* Ta₂NbTiN₄ [Pmm2, orthorhombic], lattice parameters set to Ta₂NbVN₄ values: DFT-HSE06 calculated band-gap energy 0.0 eV
* BaCaAuAs [F4̄3m, cubic]: HSE12s calculated band-gap energy 0.7 eV
* InAsO4 [I-4], on the lattice of InPO4: DD-r²SCANH calculated band-gap energy 6.9 eV
* Ba₂Bi₂O₂S₃ [C2/m, monoclinic], -0.75% isotropic strain within the (100) plane: DFT-HSE06 calculated band-gap energy 2.3 eV
* LaHf₂Hg₃In₆ [C2/m, monoclinic]: r²SCAN+SOC calculated band-gap energy 0.0 eV
* barium antimonate (BaSb₂O₆) [P3̄1m, trigonal]: DD-RSH-CAM calculated band-gap energy 6.6 eV
* Y4BiP2Se [P2/m]: DFT-HSE06 calculated band-gap energy 0.0 eV
* GaAl₆P₄As₃ [R3m, rhombohedral]: SCAN+rVV10 calculated band-gap energy 1.6 eV
* BiSb₃Se₆ [Pmn2₁, orthorhombic]: HSE06+D3(BJ) calculated band-gap energy 1.2 eV
* ordered Hf₀.₅Zr₀.₅GeO₄ [I4̄m2, tetragonal], +1.5% isotropic strain within the (100) plane: ωB97X calculated band-gap energy 11.3 eV
* TaCo₂B₂ [I4/mmm, tetragonal], biaxially strained by -2.25% in the (110) plane, cell otherwise fixed: DFT-HSE06 calculated band-gap energy 0.0 eV
* InAlBP₃ [Cm, monoclinic]: r²SCAN0 calculated band-gap energy 2.1 eV
* MgPb3Se3Te [R3m]: DD-RSH-CAM calculated band-gap energy 1.7 eV
* GdGa3O6 [R3]: DFT-HSE06 calculated band-gap energy 4.5 eV
* ordered Zn₀.₅Hg₀.₅Se₀.₂₅Te₀.₇₅ [P3m1, trigonal]: SG4 calculated band-gap energy 0.0 eV
* 8H-zinc sulfide, biaxially strained by -3.6% in the (101̄0) plane, cell otherwise fixed: DFT-PBEsol calculated band-gap energy 2.4 eV; vs measured: unstrained ZnS (8H, P63mc): band gap = 3.83 eV